Task: estimate the DD-PBE0 on HSE06 geometries result for the (Mn_Ga + P_N) complex in α-GaN (charge +2, spin 1, about C3v symmetry, nucleus: Mn with 3 N at 1.80 Å and 1 P at 2.16 Å, part of the defect and with the most spin) (remark: transition-metal guests' couplings missed their lab check; the orbital term is left out, and may be large).
Answer: isotropic part of the manganese-55 hyperfine interaction -60.5 MHz and ⁵⁵Mn anisotropic hyperfine coupling b (A∥ = a + 2b) 41.5 MHz